formula; symmetry; case; measured; method; remark; result
tetragonal AlInTi₂; P4/mmm, tetragonal; -; -; r2SCAN meta-GGA; -; "DOS within ~0.2 eV of EF 0.746 states/eV per atom; avg. Fermi velocity vF 3.389 10⁵ m/s; polarization-averaged intraband plasma energy 4.148 eV; basal-plane Drude plasma energy ħω_p 4.830 eV; Drude plasma energy ħω_p along the c axis 2.225 eV; ρ0λ averaged over transport directions 11.50 10⁻¹⁶ Ω m²"
beta-cristobalite SiO₂; I-42d, tetragonal; uniaxial [110] strain of +1%; -; PET-MAD-S 1.6+D3(BJ) (machine-learned potential); -; "energy difference ΔE with respect to the unstrained lattice 0.428 meV per atom; tension-positive uniaxial stress 0.852 GPa"
tetragonal LiRbCl₂; P4/nmm, tetragonal; -; -; r²SCAN+D3(BJ); -; electron band mass 0.43 m_0
hexagonal AgAu₅; P-62m, hexagonal; +1.5% [0001]/[11-20] shear strain; -; r²SCAN+SOC; -; DOS within ~0.2 eV of EF 0.286 states/eV per atom
tetragonal NiCo₃Si₂; P-4m2, tetragonal; -; -; HSE06 hybrid DFT; -; "DOS within ~0.4 eV of EF 0.502 states/eV per atom; highest Γ-point phonon frequency of the simulation cell 435.1 1/cm"
BaCu2InS4; I-42m; -; -; optB88-vdW; doubtful: it includes the strain energy of another functional's geometry; formation energy -1.0 eV/atom
NaTlO2; R3m; -; -; DFT (PBEsol); -; softest optical mode frequency at q = 0 (negative if unstable) 98.86 1/cm
trigonal In₆NP₂As₃; P3m1, trigonal; +2% isotropic strain within the (0001) plane; -; GFN1-xTB (tight binding); -; volume per atom 26 Å^3/atom
CsRbAu2O4; Amm2; -; -; DFT (PBEsol); -; "S-wave velocity of the polycrystalline material 1.377 km/s; Debye characteristic temperature from elastic data 161.5 K"
tetragonal Cd₂GeSiN₄; I-4, tetragonal; constrained to the Zn₂GeSiN₄ lattice; -; DFT (PBEsol); -; "softest optical mode frequency at q = 0 (negative if unstable) 103.4 1/cm; mean high-frequency relative permittivity 5.747; mean long-wavelength refractive index 2.397; Δn (ne − no) -0.030"
tetragonal Co₃Ir₃MoTi; P-4m2, tetragonal; -; -; r²SCAN-L; -; DOS within ~0.2 eV of EF 0.634 states/eV per atom
orthorhombic SnGa₂ZnN₄; Pmm2, orthorhombic; -; -; rMGGAC; doubtful; hole eff. mass (directional harmonic avg.) 0.839 m_0
rhombohedral Ca₂SSe; R-3m, rhombohedral; uniaxial [0001] strain of +0.75%; -; DFT-LDA; -; "energy difference ΔE with respect to the unstrained lattice 0.332 meV per atom; tension-positive uniaxial stress 0.620 GPa"
orthorhombic CdMg₂CaO₄; Cmmm, orthorhombic; -; -; DFT (PBEsol); -; formation energy -2.3 eV/atom
cubic SiGe; I2₁3, cubic; -; -; rev-vdW-DF2; -; volume per atom 20 Å^3/atom
wurtzite GaAs; -; -1% isotropic strain within the (11-20) plane; unstrained GaAs (phase not stated): band gap = 1.42 eV (298 K, direct, intrinsic); SCAN0; -; calculated energy gap 2.2 eV
orthorhombic KRb₃I₄; Cmmm, orthorhombic; -3% isotropic strain within the (001) plane; -; DFT (PBEsol); -; "energy difference ΔE with respect to the unstrained lattice 5.684 meV per atom; mean biaxial stress (tension positive) -0.680 GPa"
rhombohedral AlIn₂ScN₄; R-3m, rhombohedral; -; -; DFT-LDA; -; volume per atom 11 Å^3/atom
orthorhombic Mg₂BaS₃; Immm, orthorhombic; -; -; GW (G0W0 from PBEsol); -; calculated Eg (direct) 3.602 eV
tetragonal BiSn₂In₂Sb; P-4m2, tetragonal; -; -; DFT (PBEsol); -; volume per atom 32 Å^3/atom
orthorhombic Cd₂BeS₂Se; Imm2, orthorhombic; -; -; DFT (PBEsol); -; calculated energy gap 1.2 eV
tetragonal Mo₂W; P4/nmm, tetragonal; -; -; DFT (PBEsol); doubtful; DOS within ~0.2 eV of EF 0.562 states/eV per atom
rhombohedral W₆Ti; R-3m, rhombohedral; -; -; MACE-MPA-0 (machine-learned potential); -; softest optical mode frequency at q = 0 (negative if unstable) 133.5 1/cm
Mg2SiGeAs4; I-4; -; -; HSE06 hybrid DFT; -; "calculated Eg (direct) 1.938 eV; hole eff. mass (directional harmonic avg.) 0.247 m_0"